Simulation summary

formula & symmetry & method & frequency of the lowest Γ-point optical mode (negative values denote imaginary frequencies) [1/cm] & mean high-frequency relative permittivity & mean phonon thermal conductivity κ_ph at a temperature of 300 K [W m-1 K-1] & lattice contribution to the thermal conductivity normal to the c axis at room temperature [W m-1 K-1] & c-axis lattice thermal conductivity at room temperature [W m-1 K-1] & average lattice thermal conductivity of the isotopically pure crystal at room temperature [W m-1 K-1] \\
\hline
Ba3BSbO3 & P6_3/mmc & DFT-PBEsol & 46.43 & 5.604 & 1.670 & 1.737 & 1.536 & 1.704 \\